TiSiC2 [R3m], (11-20) surface, 4.8 Å film; HSE06 hybrid DFT; calculated minimum direct band gap: 0.427 eV
MnGe [P6/mmm], (10-10) surface, 15.9 Å film; r2SCAN meta-GGA; work function Φ: 4.5 eV
monoclinic CoBaSO [P2<sub>1</sub>/m], Cl<sub>S</sub> center, 1 in 8; HSE06 hybrid DFT; cell length a: 4.010 angstrom; unit-cell parameter b: 6.091 angstrom; c-axis lattice parameter: 6.717 angstrom; average of the 2 shortest interatomic distances from the doping site: 2.625 angstrom; lattice volume change on a per-atom basis: 0.506 %
tetragonal In<sub>2</sub>Pd<sub>4</sub>Ca (100) [I4/mcm], 7.9 Å film; HSE06 hybrid DFT (remark: doubtful); density of electronic states g(E) within roughly 0.2 eV on either side of the Fermi level: 0.352 states/eV per atom
monoclinic In<sub>3</sub>PSb<sub>2</sub> (010) [Cm], 20.1 Å film; HSE12s; calculated energy band gap: 0.8 eV
monoclinic Al<sub>2</sub>CaO<sub>4</sub> [P2<sub>1</sub>/m]; DFT-LDA; calculated largest gap near E<sub>F</sub>: 4.978 eV; calculated HOMO-LUMO gap: 4.978 eV
trigonal Y<sub>2</sub>SSeH<sub>2</sub> (11-20) [P-3m1], 3.8 Å film; DFT (PBEsol); electron affinity χ: 4.2 eV
rhombohedral GaMg<sub>3</sub>Ca<sub>2</sub> [R-3m], Sn<sub>Ga</sub> center, 1 in 4; HSE06 hybrid DFT; substitution energy: -0.5 eV
tetragonal NiCoScGe<sub>2</sub> (100) [I-4m2], 7.6 Å film; DFT (PBEsol); density of electronic states g(E) within roughly 0.2 eV on either side of the Fermi level: 0.608 states/eV per atom; largest single-site spin moment (m<sub>max</sub>): 0.000 Bohr magnetons
CrVO4-type PVO<sub>4</sub> [Cmcm], P<sub>V</sub>[0] center, 36-atom cell; r2SCAN meta-GGA (remark: not the ground state); average outward displacement of the defect's nearest neighbors: 0.090 angstrom; maximum host-atom displacement Δr<sub>max</sub>: 0.472 angstrom
MgNiSn2 [Cmmm], Co substituting for Ni, 1 in 9; r2SCAN meta-GGA; cell length a: 4.572 angstrom; unit-cell parameter b: 11.94 angstrom; c-axis lattice parameter: 3.094 angstrom; average of the 10 shortest interatomic distances from the doping site: 2.729 angstrom; lattice volume change on a per-atom basis: -0.279 %
HfTiZnGa [I-4m2], (100) surface, 8.2 Å film; r2SCAN meta-GGA; mean nearest-neighbor separation: 2.779 angstrom; vertical distance between the film's topmost and bottommost nuclei: 6.288 angstrom; min. internuclear distance: 2.741 angstrom
Cs2IBr3 [Cm]; HSE06 hybrid DFT; mean Br NN distance: 2.982 angstrom; mean I NN distance: 2.613 angstrom
tetragonal Ni<sub>4</sub>Co<sub>4</sub>Mn [I4/mmm]; HSE12; net magnetic moment μ: 1.7 μB per atom
Ag4Hg2SiGeSe4Te4 [C2]; HSE06 hybrid DFT; formation enthalpy: -0.3 eV per atom
In2Se5 [I4/m], (100) surface, 7.3 Å film; BLYP+D3 (remark: doubtful: it includes the strain energy of another functional's geometry); surface energy σ: 0.4 J/m²
orthorhombic Ag<sub>2</sub>GeTe<sub>3</sub> (010) [Cmc2<sub>1</sub>], 7.6 Å film; DFT (PBEsol); electron affinity χ: 4.4 eV
ScPt5P [P4/mmm], neutral Pt vacancy (12-fold site), 28-atom cell; HSE06 hybrid DFT; density of electronic states g(E) within roughly 0.4 eV on either side of the Fermi level: 0.181 states/eV per atom
tetragonal TiSc<sub>4</sub>N<sub>4</sub> (100) [I4/m], 13.9 Å film; DFT (PBEsol); surface energy σ: 2.0 J/m²
Ag3Cu2Al3 [P3m1]; DFT (PBEsol); density of electronic states g(E) within roughly 0.4 eV on either side of the Fermi level: 0.309 states/eV per atom
triclinic Nb<sub>2</sub>TaV<sub>3</sub>C<sub>6</sub> [P-1]; r2SCAN+SOC; density of electronic states g(E) within roughly 0.4 eV on either side of the Fermi level: 0.430 states/eV per atom
monoclinic Pd<sub>2</sub>Ti [C2/m]; DFT (PBEsol) (remark: doubtful: it relaxed to a cell whose proportions differ from the given one's by over 8%); cell volume per atom: 15 Å3/atom
LaCu2F6 [C2/m], (010) surface, 8.1 Å film; r2SCAN meta-GGA; surface energy σ: 0.4 J/m²
tetragonal Bi<sub>2</sub>NiTi<sub>4</sub> [I4/mcm]; r2SCAN meta-GGA; cell volume per atom: 19 Å3/atom